Crystal & Space group & Theory & Result \\
\hline
Sr$_{2}$PtI & #11 & r²SCAN+rVV10 & Fermi-level DOS including spin-orbit effects 0.40 per eV per atom \\
Sc$_{2}$PtSi$_{2}$ & #12 & r2SCAN & Fermi-level DOS including spin-orbit effects 0.51 per eV per atom; cohesive energy E$_{c}$ including the spin-orbit interaction 5.58 eV per atom \\
BaPd2Sn3 & C2/m & r2SCAN & Fermi-level DOS including spin-orbit effects 0.41 per eV per atom \\
HgIn$_{2}$F$_{2}$ & #139 & r2SCAN & Fermi-level DOS including spin-orbit effects 0.08 per eV per atom \\
Ta$_{3}$Nb$_{6}$Rh & #11 & r2SCAN & Fermi-level DOS including spin-orbit effects 0.94 per eV per atom; cohesive energy E$_{c}$ including the spin-orbit interaction 6.72 eV per atom \\
MgTiIrCu & #216 & r2SCAN & Fermi-level DOS including spin-orbit effects 0.57 per eV per atom; cohesive energy E$_{c}$ including the spin-orbit interaction 4.62 eV per atom \\
Ba$_{5}$Au & #8 & r2SCAN & Fermi-level DOS including spin-orbit effects 0.58 per eV per atom \\
Ba$_{2}$PdPt$_{2}$ & #71 & r2SCAN & Fermi-level DOS including spin-orbit effects 0.28 per eV per atom \\
NiPtAs4 & P21/c & r2SCAN & Fermi-level DOS including spin-orbit effects 0.09 per eV per atom \\
PuFe$_{2}$GeC & #63 & r2SCAN & Fermi-level DOS including spin-orbit effects 0.86 per eV per atom \\
Ca$_{2}$AuP$_{2}$ & #12 & r2SCAN & Fermi-level DOS including spin-orbit effects 0.08 per eV per atom \\
Sr$_{3}$RhSn$_{3}$ & #12 & r2SCAN & Fermi-level DOS including spin-orbit effects 0.52 per eV per atom \\
BaSrAuGe$_{2}$Si & #69 & r2SCAN & Fermi-level DOS including spin-orbit effects 0.15 per eV per atom \\
Pd$_{5}$SbAs & #123 & r2SCAN & Fermi-level DOS including spin-orbit effects 0.64 per eV per atom \\
Zr$_{6}$Sb$_{2}$As & #38 & r2SCAN & Fermi-level DOS including spin-orbit effects 0.92 per eV per atom \\
Hf$_{2}$Nb$_{3}$Ge$_{4}$ & #62 & r2SCAN & Fermi-level DOS including spin-orbit effects 0.40 per eV per atom \\